- neutral S atom interacting with a neutral Mo atom in vacuum, energetically lowest electronic state obtained: scalar-relativistic r2SCAN ε_HOMO(R = 0.5 Å) -3.93 eV, ε_HOMO(R = 0.6 Å) -4.27 eV, ε_HOMO(R = 0.7 Å) -4.17 eV, ε_HOMO(R = 0.8 Å) -4.14 eV, ε_HOMO(R = 0.9 Å) -3.99 eV, ε_HOMO(R = 1 Å) -3.93 eV
- neutral V atom interacting with a neutral Zn atom in vacuum, energetically lowest electronic state obtained: scalar-relativistic r2SCAN ε_HOMO(R = 2 Å) -3.79 eV, ε_HOMO(R = 2.2 Å) -3.77 eV, ε_HOMO(R = 2.4 Å) -3.66 eV
- an isolated pair of neutral Mg and In atoms, lowest electronic state found: scalar-relativistic r2SCAN ε_HOMO(R = 0.5 Å) -5.85 eV, ε_HOMO(R = 0.6 Å) -5.57 eV, ε_HOMO(R = 0.7 Å) -5.82 eV, ε_HOMO(R = 0.8 Å) -5.90 eV, ε_HOMO(R = 0.9 Å) -5.22 eV, ε_HOMO(R = 1 Å) -5.17 eV
- neutral Xe atom interacting with a neutral Lu atom in vacuum, energetically lowest electronic state obtained: scalar-relativistic r2SCAN ε_HOMO(R = 2.6 Å) -2.41 eV, ε_HOMO(R = 2.8 Å) -2.45 eV, ε_HOMO(R = 3 Å) -2.48 eV, ε_HOMO(R = 3.25 Å) -2.51 eV, ε_HOMO(R = 3.5 Å) -2.54 eV, ε_HOMO(R = 3.75 Å) -2.56 eV
- neutral S atom interacting with a neutral Sn atom in vacuum, energetically lowest electronic state obtained: scalar-relativistic r2SCAN ε_HOMO(R = 0.6 Å) -2.94 eV, ε_HOMO(R = 0.7 Å) -3.33 eV, ε_HOMO(R = 0.8 Å) -3.27 eV, ε_HOMO(R = 0.9 Å) -3.51 eV, ε_HOMO(R = 1 Å) -3.76 eV, ε_HOMO(R = 1.1 Å) -4.01 eV
- an isolated pair of neutral Cd and In atoms, lowest electronic state found: scalar-relativistic r2SCAN ε_HOMO(R = 0.35 Å) -5.14 eV, ε_HOMO(R = 0.4 Å) -3.91 eV, ε_HOMO(R = 0.45 Å) -4.37 eV, ε_HOMO(R = 0.5 Å) -5.57 eV, ε_HOMO(R = 0.6 Å) -4.19 eV, ε_HOMO(R = 0.7 Å) -3.25 eV
- neutral Kr atom interacting with a neutral Tl atom in vacuum, energetically lowest electronic state obtained: scalar-relativistic r2SCAN ε_HOMO(R = 1.4 Å) -2.64 eV, ε_HOMO(R = 1.5 Å) -2.62 eV, ε_HOMO(R = 1.6 Å) -2.59 eV, ε_HOMO(R = 1.8 Å) -2.53 eV, ε_HOMO(R = 2 Å) -2.52 eV, ε_HOMO(R = 2.2 Å) -2.54 eV
- neutral Ca atom interacting with a neutral Fe atom in vacuum, energetically lowest electronic state obtained: scalar-relativistic r2SCAN ε_HOMO(R = 1.8 Å) -2.92 eV, ε_HOMO(R = 2 Å) -2.47 eV, ε_HOMO(R = 2.2 Å) -3.22 eV
- neutral Co atom interacting with a neutral Sn atom in vacuum, energetically lowest electronic state obtained: scalar-relativistic r2SCAN ε_HOMO(R = 0.7 Å) -4.94 eV, ε_HOMO(R = 0.8 Å) -5.77 eV, ε_HOMO(R = 0.9 Å) -5.22 eV, ε_HOMO(R = 1 Å) -5.30 eV, ε_HOMO(R = 1.1 Å) -5.45 eV, ε_HOMO(R = 1.2 Å) -4.23 eV
- neutral Ge atom interacting with a neutral Hf atom in vacuum, energetically lowest electronic state obtained: scalar-relativistic r2SCAN ε_HOMO(R = 1.4 Å) -4.41 eV, ε_HOMO(R = 1.5 Å) -4.45 eV, ε_HOMO(R = 1.6 Å) -4.53 eV, ε_HOMO(R = 1.8 Å) -4.75 eV, ε_HOMO(R = 2 Å) -4.90 eV, ε_HOMO(R = 2.2 Å) -4.68 eV
- an isolated pair of neutral He and V atoms, lowest electronic state found: scalar-relativistic r2SCAN ε_HOMO(R = 0.25 Å) -3.56 eV, ε_HOMO(R = 0.3 Å) -3.65 eV, ε_HOMO(R = 0.35 Å) -3.63 eV, ε_HOMO(R = 0.4 Å) -3.50 eV, ε_HOMO(R = 0.45 Å) -3.30 eV, ε_HOMO(R = 0.5 Å) -4.67 eV
- neutral Se atom interacting with a neutral Re atom in vacuum, energetically lowest electronic state obtained: scalar-relativistic r2SCAN ε_HOMO(R = 0.8 Å) -3.44 eV, ε_HOMO(R = 0.9 Å) -3.60 eV, ε_HOMO(R = 1 Å) -3.63 eV, ε_HOMO(R = 1.1 Å) -4.06 eV, ε_HOMO(R = 1.2 Å) -4.83 eV, ε_HOMO(R = 1.3 Å) -4.96 eV
- pair of neutral Te atoms in vacuum, energetically lowest electronic state obtained: scalar-relativistic r2SCAN ε_HOMO(R = 1.4 Å) -3.87 eV, ε_HOMO(R = 1.5 Å) -4.01 eV, ε_HOMO(R = 1.6 Å) -4.15 eV, ε_HOMO(R = 1.8 Å) -4.44 eV, ε_HOMO(R = 2 Å) -4.77 eV, ε_HOMO(R = 2.2 Å) -5.11 eV
- an isolated pair of neutral Bi atoms, lowest electronic state found: scalar-relativistic r2SCAN ε_HOMO(R = 1 Å) -2.95 eV, ε_HOMO(R = 1.1 Å) -2.97 eV, ε_HOMO(R = 1.2 Å) -3.27 eV, ε_HOMO(R = 1.3 Å) -3.64 eV, ε_HOMO(R = 1.4 Å) -3.99 eV, ε_HOMO(R = 1.5 Å) -4.29 eV
- neutral Cl atom interacting with a neutral Ru atom in vacuum, energetically lowest electronic state obtained: scalar-relativistic r2SCAN ε_HOMO(R = 0.25 Å) -5.57 eV, ε_HOMO(R = 0.3 Å) -5.25 eV, ε_HOMO(R = 0.35 Å) -5.91 eV, ε_HOMO(R = 0.4 Å) -5.41 eV, ε_HOMO(R = 0.45 Å) -5.59 eV, ε_HOMO(R = 0.5 Å) -5.81 eV
- an isolated pair of neutral Y and Zr atoms, lowest electronic state found: scalar-relativistic r2SCAN ε_HOMO(R = 1.3 Å) -3.25 eV, ε_HOMO(R = 1.4 Å) -3.02 eV, ε_HOMO(R = 1.5 Å) -2.83 eV, ε_HOMO(R = 1.6 Å) -2.73 eV, ε_HOMO(R = 1.8 Å) -2.62 eV, ε_HOMO(R = 2 Å) -2.60 eV
- an isolated pair of neutral Sb and Ir atoms, lowest electronic state found: scalar-relativistic r2SCAN ε_HOMO(R = 0.4 Å) -5.73 eV, ε_HOMO(R = 0.45 Å) -5.70 eV, ε_HOMO(R = 0.5 Å) -5.29 eV, ε_HOMO(R = 0.6 Å) -2.27 eV, ε_HOMO(R = 0.7 Å) -3.37 eV, ε_HOMO(R = 0.8 Å) -4.22 eV
- an isolated pair of neutral V and Br atoms, lowest electronic state found: scalar-relativistic r2SCAN ε_HOMO(R = 0.6 Å) -3.91 eV, ε_HOMO(R = 0.7 Å) -3.41 eV, ε_HOMO(R = 0.8 Å) -3.54 eV, ε_HOMO(R = 0.9 Å) -4.03 eV, ε_HOMO(R = 1 Å) -4.21 eV, ε_HOMO(R = 1.1 Å) -4.44 eV
- an isolated pair of neutral Al and Mo atoms, lowest electronic state found: scalar-relativistic r2SCAN ε_HOMO(R = 1.1 Å) -3.51 eV, ε_HOMO(R = 1.2 Å) -3.73 eV, ε_HOMO(R = 1.3 Å) -3.94 eV, ε_HOMO(R = 1.4 Å) -4.26 eV, ε_HOMO(R = 1.5 Å) -4.20 eV, ε_HOMO(R = 1.6 Å) -4.04 eV
- neutral Be atom interacting with a neutral Sr atom in vacuum, energetically lowest electronic state obtained: scalar-relativistic r2SCAN ε_HOMO(R = 0.1 Å) -3.90 eV, ε_HOMO(R = 0.125 Å) -3.86 eV, ε_HOMO(R = 0.15 Å) -3.84 eV, ε_HOMO(R = 0.2 Å) -3.88 eV, ε_HOMO(R = 0.25 Å) -3.96 eV, ε_HOMO(R = 0.3 Å) -3.54 eV
- an isolated pair of neutral Li and S atoms, lowest electronic state found: scalar-relativistic r2SCAN ε_HOMO(R = 0.05 Å) -2.44 eV, ε_HOMO(R = 0.07 Å) -2.40 eV, ε_HOMO(R = 0.1 Å) -2.39 eV, ε_HOMO(R = 0.125 Å) -2.40 eV, ε_HOMO(R = 0.15 Å) -2.42 eV, ε_HOMO(R = 0.2 Å) -1.56 eV
- an isolated pair of neutral Sc and Tl atoms, lowest electronic state found: scalar-relativistic r2SCAN ε_HOMO(R = 1.3 Å) -3.74 eV, ε_HOMO(R = 1.4 Å) -3.86 eV, ε_HOMO(R = 1.5 Å) -3.87 eV, ε_HOMO(R = 1.6 Å) -3.60 eV, ε_HOMO(R = 1.8 Å) -3.52 eV, ε_HOMO(R = 2 Å) -3.35 eV
- neutral As atom interacting with a neutral La atom in vacuum, energetically lowest electronic state obtained: scalar-relativistic r2SCAN ε_HOMO(R = 0.7 Å) -3.38 eV, ε_HOMO(R = 0.8 Å) -2.90 eV, ε_HOMO(R = 0.9 Å) -3.14 eV, ε_HOMO(R = 1 Å) -3.02 eV, ε_HOMO(R = 1.1 Å) -2.58 eV, ε_HOMO(R = 1.2 Å) -2.22 eV
- neutral Si atom interacting with a neutral Cr atom in vacuum, energetically lowest electronic state obtained: scalar-relativistic r2SCAN ε_HOMO(R = 0.45 Å) -5.70 eV, ε_HOMO(R = 0.5 Å) -6.08 eV, ε_HOMO(R = 0.6 Å) -6.00 eV, ε_HOMO(R = 0.7 Å) -5.11 eV, ε_HOMO(R = 0.8 Å) -3.95 eV, ε_HOMO(R = 0.9 Å) -3.63 eV